{"compound": "the reaction SiCl3CH2CHCH2* → CH2CHCH2* + SiCl3* on Ni/Si-terminated NiSi(111)", "method": "optB88-vdW//rev-vdW-DF2", "remark": "the same calculation in rev-vdW-DF2 missed its lab check; only an estimate, as no saddle converged", "activation barrier relative to the adsorbed reactant [eV]": 2.20, "ETS relative to the gas-phase reactant [eV]": 0.33}